First-principles data

| Crystal | Symmetry | System | Theory | Remark | Result |
|---|---|---|---|---|---|
| tetragonal ZrSiO4 | No. 141 | Ga_Zr defect, μi = μi(pure element) for every species | rev-vdW-DF2 with HSE06 band edges | not checked against measurements | E_form (EF at midgap) 6.70 eV; thermodynamically stable charge state at EF = E_VBM + Eg/2 -1 e |
| monoclinic Al7BN8 | No. 8 | Ga_B defect, ordered compound, μi set to the pure elements | HSE06 hybrid DFT | not checked against measurements | E_form (EF at midgap) -0.91 eV; thermodynamically stable charge state at EF = E_VBM + Eg/2 0.00 e; charge-state 0 formation energy (EF at the VB maximum) -0.91 eV |
| fluorite CaF2 | - | O_i defect, μi = μi(pure element) for every species | r²SCAN with HSE06 band edges | a lower state may be missing; the guest may have taken a host atom's site; not checked against measurements | E_form (EF at midgap) 2.30 eV; thermodynamically stable charge state at EF = E_VBM + Eg/2 -1 e |
| ferroelectric LiNbO3 | R3c | Y on Nb's site, in the growth that favours it most, with chemical potentials relative to the elements of -8.67 eV for Y and -7.72 eV for Nb | r²SCAN with HSE06 band edges | not checked against measurements | E_form (EF at midgap) 2.06 eV |
| monoclinic ordered Sc0.125Al0.875N | No. 8 | Co_Sc defect, ordered compound, μi set to the pure elements | r²SCAN with HSE06 band edges | not checked against measurements | E_form (EF at midgap) 4.40 eV; thermodynamically stable charge state at EF = E_VBM + Eg/2 0.00 e |
| ferroelectric orthorhombic ZrO2 | - | Ti_i defect, μi = μi(pure element) for every species | HSE06 hybrid DFT | a lower state may be missing; a hybrid suits this metal reservoir poorly; not checked against measurements | E_form (EF at midgap) -0.42 eV; thermodynamically stable charge state at EF = E_VBM + Eg/2 4 e; charge-state +4 formation energy (EF at the VB maximum) -11.48 eV; charge-state +3 formation energy (EF at the VB maximum) -8.71 eV; charge-state +2 formation energy (EF at the VB maximum) -5.23 eV; charge-state +1 formation energy (EF at the VB maximum) -1.05 eV |
| zinc-blende BP | F-43m | Fe on B's site, with the pure elements as reservoirs | r²SCAN with HSE06 band edges | not checked against measurements | E_form (EF at midgap) 3.12 eV; thermodynamically stable charge state at EF = E_VBM + Eg/2 0.00 e |
| hexagonal La2O3 | - | As_La defect, μi = μi(pure element) for every species | r²SCAN with HSE06 band edges | not checked against measurements | E_form (EF at midgap) 6.31 eV; thermodynamically stable charge state at EF = E_VBM + Eg/2 0.00 e |
| orthorhombic Ta3N5 | - | H_N defect, 8f Wyckoff site, 3 Ta neighbours at a mean 2.01 Å, elemental reservoirs | rev-vdW-DF2 with HSE06 band edges | not checked against measurements | E_form (EF at midgap) 0.78 eV; thermodynamically stable charge state at EF = E_VBM + Eg/2 2 e |
| monoclinic As2Se3 | - | S_Se defect, Wyckoff site 4e with 2 As neighbors at an average distance of 2.41 Å, chemical potentials set to those of the pure elements | rev-vdW-DF2 with HSE06 band edges | not checked against measurements | E_form (EF at midgap) -0.10 eV; thermodynamically stable charge state at EF = E_VBM + Eg/2 0.00 e |
| ceria (CeO2) | Fm-3m | interstitial F, with the pure elements as reservoirs | rev-vdW-DF2 with HSE06 band edges | a lower state may be missing; not checked against measurements | E_form (EF at midgap) -1.41 eV; thermodynamically stable charge state at EF = E_VBM + Eg/2 -1 e |
| zinc-blende GeSi | F-43m | vanadium (V, which isn't a vacancy) on Ge's site, with the pure elements as reservoirs | rev-vdW-DF2 with HSE06 band edges | not checked against measurements | E_form (EF at midgap) 2.38 eV; thermodynamically stable charge state at EF = E_VBM + Eg/2 -1 e |